Simulation summary

With DFT-PBEsol, we obtain for the band of the O-H stretch of OH bonded to Hf (one mode per cell) at the reacting site after the step O-Hf(OMe)3* + H2O → O-Hf(OH)(OMe)2* + MeOH (earlier: Hf(OMe)4 monomer binds at O-H and loses OMe as MeOH) on α-cristobalite SiO₂(101) with a single-silanol density of 4.9 nm⁻² (cell covering 1.6 square nanometres) (remark: the product may have lower forms) a d_avg of the bonds involved in the stretching mode of 0.972 Å. Calculations on the band of the Ru-O stretch of O bonded to three Ru and Ti (the higher in wavenumber of 2 such; one mode per cell) at the reacting site after the step Ti(NMe2)4 → Ti(NMe2)3* + NMe2* on Ru(0001), with a quarter layer of O in hcp hollows (2×2) (1.0 nm² cell) with rev-vdW-DF2 (remark: the product may have lower forms) yield a d_avg of the bonds involved in the stretching mode of 2.047 Å.